DFT results

- N$_2$H$_4$ adsorbed at the bare (110) facet of In$_{0.5}$Ga$_{0.5}$As, coverage 0.69 per nm², intact: RPBE-D3//r2SCAN+rVV10 (remark: the same calculation in r2SCAN+rVV10 missed its lab check; the alloy is an ordered stand-in) electronic adsorption energy ΔE$_{ads}$, exothermic negative -1.14 eV
- bare (0001)-oriented β-Si$_3$N$_4$ surface, band of the C-H stretch of CH3 bonded to two Si (the 3rd highest in wavenumber of 3 such; one mode per cell) at the reacting site after the step SiMe3(NMe2) → SiMe3* + NMe2*, 1.5 nm² cell: r2SCAN+rVV10 (remark: the product may have lower forms) average length of the stretching bonds 1.128 Å, Cartesian force constant of the bonded pair projected onto the bond axis 23.1 eV/Å²
- low quartz (SiO$_2$), (Al$_\text{Si}$ + S$_\text{O}$) complex, charge +2, spin 1/2, about C1 symmetry, nucleus: S with 1 O at 1.58 Å and 1 Si at 2.35 Å, part of the defect and with the most spin: DD-PBE0 on HSE06 geometries (remark: the sign means little, as η is near 1) ³³S nuclear quadrupole coupling constant -36.3 MHz
- O-site C with added H close to the a-Al$_2$O$_3$/a-InGaZnO$_4$ interface, 1.2 Å into the amorphous InGaZnO4 from interface 1: hybrid DFT (HSE06) (remark: one site in one model; includes a wider rearrangement of the stack; an unsure charge correction; its depth differs with its charge; the passivant doesn't stay bonded at the defect; not checked against measurements) energy required to remove the H atom to a free neutral atom at fixed defect charge +6 1.47 eV, energy released on binding a free H atom, with the Fermi level at the valence-band maximum of amorphous InGaZnO$_4$ 4.99 eV, energy gain on capture of a free H atom (positive if bound), Fermi level at the centre of the a-InGaZnO$_4$ gap 3.68 eV
- cobalt interstitial in amorphous ZrSiO$_4$, mean over cells' lowest sites: r2SCAN+rVV10 on r2SCAN geometries (remark: not checked against measurements; a learned potential made the glass; charge or spin leaves the guest in some cells) ε(+/0) − E$_v$ 3.48 eV, ε(0/-) − E$_v$ 3.98 eV
- F at the transition state for diffusion into the stepped Rh(211) surface, the most weakly bound atom of an adsorbed layer of 5.6 F atoms/nm² (4 per cell), with the others left on the surface, between its most stable site on the surface and that up to 2.15 Å deep: rev-vdW-DF2 (remark: the saddle leads to a state with a displaced host atom) F height above the topmost atoms of the clean surface -1.93 Å, nearest-neighbor F–Rh distance 2.05 Å, distance from F to its nearest F neighbor in the adlayer 4.70 Å, Bader charge on F -0.63 e
- otherwise bare GaN(11-20), reaction H2O(g) + C2H5* → OH* + C2H6(g) (exchange with a surface group; the molecule's H atom bonds to the surface group's C atom, and the rest of the molecule stays on the surface) at a surface Ga atom, a neighbouring N bears H, 1.14 nm² cell: transition-state theory on HSE06-D3(BJ)//r2SCAN+rVV10 (remark: not checked against measurements) log10 of the gas-surface reaction rate in s⁻¹ per free site at a reactant gas pressure of 1 Torr and 700 °C 2.8, log10 of the gas-surface reaction rate in s⁻¹ per free site at a reactant gas pressure of 1 Torr and 900 °C 2.8, log10 of the gas-surface reaction rate in s⁻¹ per free site at a reactant gas pressure of 1 Torr and 1100 °C 2.8, base-10 logarithm of the rate constant (s⁻¹) at 700 °C, with the adsorbed state as the initial state 6.6, base-10 logarithm of the rate constant (s⁻¹) at 900 °C, with the adsorbed state as the initial state 7.7, base-10 logarithm of the rate constant (s⁻¹) at 1100 °C, with the adsorbed state as the initial state 8.6
- cubic BAs, Rh$_\text{B}$ center, with the pure elements as reservoirs: hybrid DFT (HSE06) (remark: a hybrid suits this metal reservoir poorly; not checked against measurements) formation energy for E$_F$ in the middle of the band gap 2.11 eV, q minimizing the formation energy E$_f$(q) at E$_F$ = E$_g$/2 above the VBM 0.00 e, formation energy at the VBM for charge state +2 1.50 eV, formation energy at the VBM for charge state +1 1.51 eV, formation energy at the VBM for charge state 0 2.11 eV, formation energy at the VBM for charge state -1 3.58 eV
- BN (F-43m, cubic), PKA on the N sublattice, bonded to 4 B, 184-atom cell at 0 K, kicked about 3° off [-1-1-1], 3° from pointing at a bonded neighbour, on a line that passes 0.1 Å from the B atom 1.6 Å ahead, one trajectory after a recoil of 97.2 eV: r2SCAN molecular dynamics elapsed time t at peak PE 41.4 fs, displacement of the primary knock-on atom from its lattice site at maximum potential energy 0.63 Å, d$_{min}$(B–B) reached in the cell 1.31 Å, B–N distance of closest approach in the simulation cell 0.74 Å, d$_{min}$(N–N) reached in the cell 1.04 Å
- ligand-exchange equilibrium [Pt(C$_2$H$_8$N$_2$)(H$_2$O)$_2$]²⁺ + C$_2$H$_8$N$_2$ ⇌ [Pt(C$_2$H$_8$N$_2$)$_2$]²⁺ + 2 H$_2$O in water, ligand, in any protonation state: ethylenediamine: r2SCAN-D4/SMD//B3LYP-D4 with no outer waters (remark: the same calculation in ωB97M-V/SMD missed its lab check; the method's mean absolute error on like measurements is 10.1 log units) log K for binding at 25 °C 29.9
- aqueous reaction of water with the Sc$_2$O$_3$ model cluster Sc(OH)$_2$(H$_2$O)-OSc(OH)$_2$(H$_2$O) that breaks the Sc–O bond, 3 further explicit waters, in pure water, hydrolysis: ωB97M-V/SMD//B3LYP-D4 (remark: this method missed its lab check; includes the metal's uptake of water; the metal may hold too few waters; forms with a further bridge, which can be much lower, were left out) complexation free energy at 25 °C (reactant complex minus separated reactants) -74.1 kJ/mol, ΔG‡ (Sc–O cleavage, 25 °C, vs. separated reactants) -35.6 kJ/mol, product-complex free energy at 25 °C, referenced to the free reactants -45.8 kJ/mol
- gas-phase oxidative addition of CH$_3$OH to Ir(CH$_2$CHCH$_2$)(CO)$_3$ to form IrH(CH$_2$CHCH$_2$)(CH$_3$O)(CO)$_3$: ωB97M-V//ωB97X-D3(BJ) κ$_{Eckart}$ (highest TS, 100 °C) 5.2, κ$_{Eckart}$ (highest TS, 200 °C) 2.5, κ$_{Eckart}$ (highest TS, 300 °C) 1.8, κ$_{Eckart}$ (highest TS, 400 °C) 1.5
- the second transition state in the aqueous cleavage of the Si-N bond of SiF2-NH in the ring SiF2NH(SiH2NH)3 (a cluster model of silicon nitride) by acid hydrolysis with H3O⁺, 3 further explicit waters, etchant at 1 mol/L, associative path; at this point: H transfer: ωB97M-V/SMD//B3LYP-D4 WBI of the Si–N bond to the leaving group 0.53, partial charge on the central Si from IAO population analysis 1.91 e, partial charge on the leaving nitrogen from intrinsic atomic orbital analysis -0.95 e
- α-Al2O3 (R-3c), Ge on Al's site next to Y on Al's site, charge 0, spin 1/2, about C3 symmetry, nucleus: O with 4 Al at 1.83 to 1.99 Å, 4.19 Å from the atom with the most spin, mean of 3 alike: r2SCAN on HSE06 geometries (remark: this charge is never the stable one; in a test radical the isotropic part was over 25% off the all-electron value) isotropic part of the ¹⁷O hyperfine tensor -6.07 MHz, anisotropic ¹⁷O hyperfine coupling constant b (A∥ = a + 2b) -0.81 MHz
- ZnO, (Cu$_\text{Zn}$ + Vac$_\text{Zn}$) complex, net spin 2 μB at charge -1 and 1 μB at charge -2, in a metastable form at charge -1: DFT (r2SCAN) (remark: such barriers missed their lab check, and real ones can be far lower) classical barrier for electron capture at charge state -1 (configuration-coordinate diagram) 0.00 eV, Marcus barrier for electron capture in charge state -1 0.00 eV, Marcus barrier for hole capture in charge state -2 0.12 eV
- gas-phase proton-transfer reaction NbH$_2$Cl$_3$ + H$_2$ → NbH$_3$Cl$_2$ + HCl: transition-state theory with Eckart tunneling on ωB97M-V//ωB97X-D3(BJ) (remark: this method missed its lab check on rates) log10 of the high-pressure-limit rate constant (cm³ molecule⁻¹ s⁻¹) at 100 °C -29.1, log10 of the high-pressure-limit rate constant (cm³ molecule⁻¹ s⁻¹) at 200 °C -25.6, log10 of the high-pressure-limit rate constant (cm³ molecule⁻¹ s⁻¹) at 300 °C -23.2, log10 of the high-pressure-limit rate constant (cm³ molecule⁻¹ s⁻¹) at 400 °C -21.6